Simulation summary

PBEsol on r²SCAN geometries predicts that an O vacancy (2.0 Å into the amorphous HfO2 from the electrode's outer plane; nearest its centre are N at 0.1 Å, Ta at 1.9 Å and Hf at 2.1 Å) in a stack of amorphous HfO2 layer between (001)-oriented TaN electrodes with an additional 4.8 oxygen atoms per square nanometre (remark: atoms' shifts narrowly missed their lab check; one small model of the interface; the stack has a lower, rebuilt form; includes a wider rearrangement of the stack; atoms move off their sites) has an initial-state shift in the 1s binding energy of one oxygen atom caused by the defect centered 2.7 Å away of 0.04 eV, a defect-induced chemical shift of the oxygen 1s binding energy (initial state, one atom, lower-valued of 2 environments at 2.8 Å from the defect centre) of 0.16 eV, a defect-induced O 1s BE shift without final-state effects (one atom 2.8 Å from the defect center, higher signed value of the 2 site types there) of 0.26 eV, an initial-state shift in the 1s binding energy of one oxygen atom caused by the defect centered 2.9 Å away of 0.04 eV, an initial-state shift in the 1s binding energy of one oxygen atom caused by the defect centered 3.0 Å away of 0.08 eV and a defect-induced chemical shift of the hafnium 4f binding energy (initial state, one atom, lower-valued of 2 environments at 3.0 Å from the defect centre) of 0.04 eV. HISS + one-dimensional multiphonon theory with HSE06 coupling gives a nitrogen–tin defect pair (N_Si–Sn_Si) in diamond cubic silicon (spin state with total moment 1 μB for defect charge 0 and 0 μB for defect charge -1) (remark: such values missed their lab check badly, and real capture can be far faster) an electron capture cross-section σ_n at 300 K via direct multiphonon emission, defect charge q = 0 before capture of 6.3e-14 cm². ωB97M(2) with measured sublimation enthalpies and rev-vdW-DF2's formation energy of the solid gives the reaction 7 AlH3(N(CH3)3)(g) + 3 [CuI]3(g) → Cu9Al4(s) + 3 AlI3(g) + 7 N(CH3)3(g) + 21/2 H2(g) (remark: the same calculation in ωB97M-V missed its lab check) a ΔH_rxn(298 K) of -5.33 eV. r²SCAN+rVV10 predicts that CO2 adsorbate on a hydroxylated monoclinic HfO2(001) surface with a bridging OH coverage of 7.6 per nm² (intact molecule, surface coverage 0.95 nm^-2) (remark: a bond of the surface opens) has a shortest O(adsorbate)-Hf(surface) bond length of 2.16 angstrom, a shortest C(adsorbate)-O(surface) bond length of 1.28 angstrom, a minimum H-bond length, surface O-H···O (H···acceptor distance) of 1.91 angstrom and a largest adsorption-induced change in C-O bond length of 0.261 angstrom.